Simulation summary

We ran HSE06 on Rb2CrSnCl6 (C2/m) and found that its computed band gap is 2.3 eV.